Calculated properties

The reaction Zr* + 4 F* + HBr(g) → Zr vacancy + ZrF3Br(g) + HF(g) at a top Zr atom (originally bonded to 6 F) on amorphous form of ZrF4 (1.39 nm² slab cell) was studied in ωB97M-V//r²SCAN+rVV10 (remark: r2SCAN+rVV10 missed its lab check on which materials etch; one site of one small amorphous model), where its energy of the overall reaction per atom removed equals 3.19 eV.
The etch reaction MnCl2(s) + H(Me2amd)(g) → MnCl(Me2amd)(g) + HCl(g) (Me2amd = N,N'-dimethylacetamidinate) of MnCl2 bulk phase (space group R-3m) was studied in rev-vdW-DF2//r²SCAN+rVV10 (remark: only r2SCAN+rVV10 has a lab check's verdict), where its energy of the overall reaction per atom removed equals 2.26 eV.